First-principles data

r²SCAN+rVV10 predicts that one CH4 molecule in a-SiBCN (8 at.% H, Si28B24N54C8H10 supercell) (static structure, most stable location in one simulation box, center-to-nearest-atom distance in undisturbed glass: 2.61 Å, shortest H···H contact: 2.04 Å) (remark: the glass is a bond-switching model; bonds of the glass change; for the intact gas, which may also react with the glass; counted from a lower form of the glass) has a net charge of the molecule from Bader analysis of -0.02 e, a longest intramolecular bond length of 1.091 Å, a largest atomic displacement u_max (glass atoms only) of 1.24 Å and an energy cost of deforming the glass of 0.03 eV.
HSE06 on r²SCAN+rVV10 geometries predicts that layered hexagonal (held flat) GaN with Ca on 4.17% of the cation sites and Ti on 4.17% of the cation sites (stress-free, one quasi-random Ga44Ca2Ti2N48 cell) (remark: not checked against measurements) has an E_VBM − E_VBM(wurtzite), aligned at the anions of 0.54 eV and a ΔCBM vs. wurtzite, anion alignment of -0.01 eV.
r2SCAN gives the silicon recoil atom in Si (Fd-3m, no. 227) (primary knock-on atom with 4 bonds to Si, given 35.7 eV of kinetic energy along [-1 -0.52 -0.09], 43° from head-on with a bonded neighbor, aimed 1.2 Å wide of the Si atom 3.7 Å ahead, one 144-atom simulation at 0 K) (remark: not checked against measurements) an excess potential energy ΔE_pot over the pristine lattice at the trajectory's highest-energy snapshot of 25.71 eV.
rev-vdW-DF2//r²SCAN+rVV10 predicts that the reaction SiH3(NiPr2) → SiH2(NiPr2)* + H* (SiH3(NiPr2) = (diisopropylamino)silane) on bare W(110) (1.13 nm² cell) (remark: not checked against measurements; other bonds change too) has a reaction energy from the separated reactants to the adsorbed products of -3.50 eV.